Formula; System; Method; Remark; Result
Cl₂/NiAl(110) adsorption system with a bare substrate; coverage 1.08 per nm², reacted: split into 2 × Cl (on Al and Ni), 1 Cl-Cl bond opened; r2SCAN+rVV10; -; "total Bader charge of the atoms originally in the adsorbate -1.56 e; adsorption-induced work function change -0.03 eV"
SnH₄ on an otherwise clean Cu(111) surface; coverage 1.14 per nm², reacted: split into SnH2 (on Cu) and 2 × H (on Cu), 2 Sn-H bonds opened; r2SCAN+rVV10; -; "total Bader charge of the atoms originally in the adsorbate -0.42 e; adsorption-induced work function change -0.16 eV"
substrate-free MoS₂ monolayer with sulfur vacancies on 1/16 of its top-face S sites and adsorbed F₂; coverage 0.72 per nm², reacted: split into 2 × F (on Mo), 1 F-F bond opened; r2SCAN+rVV10; -; "total Bader charge of the atoms originally in the adsorbate -1.33 e; change in vacuum level on adsorption 0.15 eV"
SiH4 adsorbed on bare Ir(111); coverage 0.98 per nm², reacted: split into SiH (on Ir) and 3 × H (on Ir), 3 Si-H bonds opened; r2SCAN+rVV10; -; "total Bader charge of the atoms originally in the adsorbate 1.27 e; adsorption-induced work function change -0.62 eV"
H₂S on the clean wurtzite ZnO(101̄0) surface; coverage 0.75 per nm², reacted: split into SH (on Zn) and H (on O), 1 S-H bond opened; r2SCAN+rVV10; -; "total Bader charge of the atoms originally in the adsorbate 0.13 e; change in vacuum level on adsorption -0.12 eV"
HCl adsorbed on bare Ru(10-10); coverage 1.09 per nm², reacted: split into Cl (on Ru) and H (on Ru), 1 Cl-H bond opened; r2SCAN+rVV10; -; "total Bader charge of the atoms originally in the adsorbate -0.76 e; adsorption-induced work function change 0.26 eV"
H₂O on bare TiO₂ anatase (001); coverage 0.78 per nm², reacted: split into OH (on Ti) and H (on O), 1 O-H bond opened; r2SCAN+rVV10; the real surface's reconstruction is left out; "total Bader charge of the atoms originally in the adsorbate 0.08 e; change in vacuum level on adsorption 0.04 eV"
PH₃ on an otherwise clean Ta(110) surface; coverage 0.81 per nm², reacted: split into P (on Ta) and 3 × H (on Ta), 3 P-H bonds opened; r2SCAN+rVV10; -; "total Bader charge of the atoms originally in the adsorbate -2.84 e; adsorption-induced work function change -0.01 eV"
SOCl₂ on an otherwise clean Co(0001) surface; coverage 1.19 per nm², reacted: split into S (on Co), O (on Co) and 2 × Cl (on Co), 1 S-O and 2 S-Cl bonds opened; r2SCAN+rVV10; -; "total Bader charge of the atoms originally in the adsorbate -2.73 e; adsorption-induced work function change 0.24 eV; adsorbate spin magnetic moment from Hirshfeld partitioning (absolute value) 0.58 μB"
XeF2 adsorbed on bare TiN(111), ending in Ti; coverage 1.08 per nm², reacted: split into Xe (on Ti) and 2 × F (on Ti), 2 Xe-F bonds opened; r2SCAN+rVV10; "the slab's magnetism is unchecked; the slab's magnetism is probably much exaggerated"; "total Bader charge of the atoms originally in the adsorbate -1.70 e; adsorption-induced work function change -0.62 eV; adsorbate spin magnetic moment from Hirshfeld partitioning (absolute value) 0.20 μB"
hydroxylated monoclinic ZrO₂(1̄11) (4.5 bridging OH per nm²) with adsorbed HCl; coverage 0.75 per nm², reacted: split into Cl (on Zr) and H (on O), 1 Cl-H bond opened; r2SCAN+rVV10; -; "total Bader charge of the atoms originally in the adsorbate -0.11 e; change in vacuum level on adsorption 0.32 eV"
ClF₃ on an otherwise clean Rh(111) surface; coverage 1.01 per nm², reacted: split into Cl (on Rh) and 3 × F (on Rh), 3 Cl-F bonds opened; r2SCAN+rVV10; -; "total Bader charge of the atoms originally in the adsorbate -2.28 e; adsorption-induced work function change 0.51 eV"